[r2SCAN+rVV10] Cu(100) with In in a quarter of its top layer (remark: the added element's arrangement is assumed): d-band center position of Cu in the first atomic layer, with E_F as zero = -2.74 eV